Task: estimate the r2SCAN meta-GGA result for tetragonal Ag₂SiAs₂ [I4̄2d, No. 122].
Answer: average Bader volume of Ag 21.3 Å³, average Bader volume of Si 12.4 Å³ and average Bader volume of As 24.0 Å³

Task: estimate the r2SCAN meta-GGA result for Pb [Im-3m].
Answer: interband ε2 at 0.5 eV 17, interband ε2 at 0.75 eV 14, interband ε2 at 1 eV 17, interband ε2 at 1.25 eV 17, interband ε2 at 1.5 eV 14 and interband ε2 at 2 eV 14

Q: What does r2SCAN meta-GGA give for orthorhombic Eu₂Ir₂GeC [Immm, No. 71]?
A: The electric field gradient Vzz at Eu is -10.3 ×10²¹ V/m², the europium electric field gradient (EFG) asymmetry parameter is 0.60, the magnitude of the Eu quadrupole coupling constant is 224 MHz, the highest zero-field quadrupole resonance frequency of the Eu nuclei is 63.4 MHz, the electric field gradient Vzz at Ge is 14.8 ×10²¹ V/m² and the germanium electric field gradient (EFG) asymmetry parameter is 0.97.

Task: estimate the r2SCAN meta-GGA result for VNi12Ge3 [P4/mmm].
Answer: E_f -0.24 eV/atom

Q: What does r2SCAN shifted to the HSE06 gap give for sanbornite (BaSi₂O₅)?
A: The long-wavelength refractive index is 1.61, the high-frequency dielectric constant ε∞ is 2.58, the n(589 nm) is 1.62, the double refraction at long wavelengths is 0.023, the birefringence at a wavelength of 589 nm is 0.023 and the Abbe number Vd is 71.
In experiments on BaSi2O5 (Pnma), the refractive index is 1.617 (sanbornite (β, orthorhombic), at 589 nm, single value for biaxial crystal).

Task: estimate the r2SCAN meta-GGA result for Ho2Ru2O7 [Fd-3m].
Answer: mean atoms-in-molecules (AIM) charge on Ho 2.23 e, mean atoms-in-molecules (AIM) charge on Ru 1.90 e and mean atoms-in-molecules (AIM) charge on O -1.18 e

Q: What does r2SCAN meta-GGA give for Sr2Au4ZnIn3 [P-4m2]?
A: The resistivity–mean free path product along the worst axis is 23.4 ×10⁻¹⁶ Ω m².

Task: estimate the r2SCAN meta-GGA result for hexagonal ordered Hf₀.₅Zr₀.₅Pt₃ [P6₃/mmc, No. 194].
Answer: elastic stiffness constant C11 408 GPa, elastic stiffness constant C12 172 GPa, elastic stiffness constant C13 159 GPa, elastic stiffness constant C33 418 GPa and elastic stiffness constant C44 96.5 GPa